Computed values

Nb_2 on ML 1T-SnS$_{2}$, most stable structure found, including reactions with the surface by rev-vdW-DF2 (remark: the same calculation in r2SCAN+rVV10 missed its lab check; it reacts with the surface, and a lower structure may well be missing; the program warned about an electronic state) → binding energy per atom relative to free atoms (positive = bound) 7.43 eV